According to SevenNet-0 (machine-learned potential), rhombohedral BeCdZn2Se4 [R3m] has a mean atomic volume of 23.5 Å³ per atom.